Computed values

At the LAK on r2SCAN geometries level, an In atom (neighbours O at 2.13, 2.17, 2.25 and 2.34 Å; nearest metal Ga at 3.32 Å; 3.38 Å from the defect) with the most spin in its sphere at an O vacancy holding one H (charge 0; as H on metal; the missing O was bonded to 1 In and 2 Ga; nearest metals In at 2.1 Å, Ga at 2.1 Å, Ga at 2.2 Å, Ga at 3.1 Å and In at 3.4 Å) in amorphous In-Ga oxide (In:Ga = 1:1) (remark: not checked against measurements; a learned potential made the glass; the isotropic part lacks core polarization; this form is never the stable one in HSE06) shows an isotropic ¹¹⁵In hyperfine coupling of 6119 MHz, a principal ¹¹⁵In hyperfine value (smallest in size) of 6024 MHz, a principal ¹¹⁵In hyperfine value (middle in size) of 6031 MHz and a principal ¹¹⁵In hyperfine value (largest in size) of 6301 MHz.

At the LAK on r2SCAN geometries level, an In atom (neighbours O at 2.17, 2.18, 2.20 and 2.30 Å; nearest metal Zn at 3.07 Å; 5.39 Å from the defect) with the most spin in its sphere at an O vacancy (charge +1; the missing O was bonded to 1 In, 1 Ga and 2 Zn; nearest metals Ga at 2.0 Å, In at 2.1 Å, Zn at 2.7 Å, Zn at 2.8 Å and In at 3.3 Å) in amorphous InGaZnO4 of low density (4.75 g/cm³) (remark: not checked against measurements; a learned potential made the glass; the isotropic part lacks core polarization; this form is never the stable one in HSE06) shows an isotropic ¹¹⁵In hyperfine coupling of 3546 MHz, a principal ¹¹⁵In hyperfine value (smallest in size) of 3484 MHz, a principal ¹¹⁵In hyperfine value (middle in size) of 3487 MHz and a principal ¹¹⁵In hyperfine value (largest in size) of 3666 MHz.

At the r2SCAN level, an In atom (neighbours O at 2.09, 2.10, 2.11 and 2.54 Å; nearest metal Ga at 3.17 Å; 1.84 Å from the defect) with the most spin in its sphere at an O vacancy with one H 3.9 Å away (charge 0; as H on metal; the missing O was bonded to 1 In and 2 Ga; the metals nearest to the vacant site are Ga at 1.8 Å, In at 1.8 Å, Ga at 2.3 Å, In at 3.3 Å and Ga at 3.5 Å) in amorphous indium gallium oxide with an atomic In:Ga ratio of 1:5 (remark: not checked against measurements; a learned potential made the glass; this method's Ga and In couplings were 30 to 70% too small in two measured radicals; the isotropic part lacks core polarization; this form is never the stable one in HSE06) shows an isotropic ¹¹⁵In hyperfine coupling of 2754 MHz, a principal ¹¹⁵In hyperfine value (smallest in size) of 2682 MHz, a principal ¹¹⁵In hyperfine value (middle in size) of 2683 MHz and a principal ¹¹⁵In hyperfine value (largest in size) of 2898 MHz.

According to r2SCAN, an In atom (neighbours O at 2.12, 2.15, 2.16, 2.17, 2.32 and 2.43 Å; nearest metal Ga at 3.02 Å; 4.3 Å from the defect) at an O vacancy holding one H (charge 0; as H on metal; the missing O was bonded to 3 In and 1 Zn; nearest metals In at 2.0 Å, In at 2.1 Å, In at 2.4 Å, Zn at 2.5 Å and Zn at 3.5 Å) in amorphous In-Ga-Zn-O (In:Ga:Zn = 2:1:1) (remark: not checked against measurements; a learned potential made the glass; it may ionize in a larger cell; this method's Ga and In couplings were 30 to 70% too small in two measured radicals; the isotropic part lacks core polarization; this form is never the stable one in HSE06) has an isotropic ¹¹⁵In hyperfine coupling of 158 MHz, a principal ¹¹⁵In hyperfine value (smallest in size) of 156 MHz, a principal ¹¹⁵In hyperfine value (middle in size) of 158 MHz and a principal ¹¹⁵In hyperfine value (largest in size) of 161 MHz.

According to HSE06 on r2SCAN geometries, an In atom (neighbours O at 2.09, 2.11, 2.16, 2.16 and 2.44 Å; nearest metal Ga at 3.24 Å; 2.3 Å from the defect) at an O vacancy with one H 3.4 Å away (charge 0; as H on metal; the missing O was bonded to 2 In and 2 Ga; the metals nearest to the vacant site are In at 2.2 Å, In at 2.3 Å, Zn at 2.4 Å, In at 2.7 Å and Ga at 3.2 Å) in amorphous In-Ga-Zn-O (In:Ga:Zn = 2:3:1) (remark: not checked against measurements; a learned potential made the glass; this method's Ga and In couplings were 30 to 70% too small in two measured radicals; the isotropic part lacks core polarization; this form is never the stable one in HSE06) has an isotropic ¹¹⁵In hyperfine coupling of 1524 MHz, a principal ¹¹⁵In hyperfine value (smallest in size) of 1499 MHz, a principal ¹¹⁵In hyperfine value (middle in size) of 1501 MHz and a principal ¹¹⁵In hyperfine value (largest in size) of 1572 MHz.